Calculations on CuMg3SbF5 in No. 4 with r2SCAN+rVV10 yield a formation energy of -2.88 eV/atom.

Calculations on P3NO9 in No. 9 with hybrid DFT (HSE06) yield a calculated least direct gap of 4.22 eV, a density of 2.51 g/cm³ and an energy above competing phases of 49 meV/atom.

With DFT (r2SCAN), we obtain for Cr5B4 in No. 83 a density of 5.93 g/cm³, an energy above competing phases of 237 meV/atom, a cohesive energy of 4.83 eV/atom and a states at Fermi level of 0.43 per eV per atom.

Calculations on Li5Fe3(PO4)4 in No. 14 with r2SCAN+U (remark: the magnetic order is undecided) yield a magnetic moment of 0.18 μB/atom.

With r2SCAN+U, we obtain for FeOF in P-6m2 a density of 4.08 g/cm³. In experiments on FeOF (rutile, P42/mnm), the density is 4.56 g/cm³ (X-ray density, X-ray cell).

With constrained RPA (on r2SCAN's bands without spin), we obtain for K2NbSe3 in C2/m a Hund's coupling J in the frontier d bands by constrained RPA of 0.22 eV, a ratio of the cost of moving an electron between two ions to its orbitals' spread by hopping of 1.15, a ratio U/W of the frontier d bands by constrained RPA of 1.61 and a repulsion U in the frontier d bands by constrained RPA of 1.9 eV.

With r2SCAN+rVV10, we obtain for ZrSe2S (301) in No. 62 a surface energy of 0.32 J/m2.

Calculations on V2W2O9 in No. 167 with hybrid DFT (HSE06) yield a calculated least direct gap of 0.78 eV.

Calculations on Fe6RhGaN2 in No. 166 with DFT (r2SCAN) (remark: the magnetic order is undecided) yield a largest atomic moment of 2.49 μB, a magnetisation of 1.70 T, a size of the spin polarisation at Fermi level of 62 % and a lead of parallel spins over the best other order of 3 meV per magnetic atom.

With DFT (r2SCAN), we obtain for HfSi2N4 in No. 62 a volume of 10.8 Å³/atom.

Calculations on Ag4MnSO3 in No. 164 with r2SCAN+rVV10 yield a volume of 17.3 Å³/atom.

Calculations on K2SiAs2 in No. 72 with r2SCAN+rVV10 yield a volume of 29.0 Å³/atom.

With DFT (r2SCAN), we obtain for Ti2FeCoSi in P4/nmm a largest atomic moment of 0.86 μB, a magnetisation of 0.06 T and a size of the spin polarisation at Fermi level of 30 %.

With r2SCAN+rVV10, we obtain for NbPdS3 in No. 12 a formation energy of -0.82 eV/atom.

With DFT (r2SCAN), we obtain for ScTiCoPd5 in No. 123 a formation energy of -0.67 eV/atom.

Calculations on MgNiGe3As4 in P21 with r2SCAN+rVV10 yield a formation energy of 0.01 eV/atom.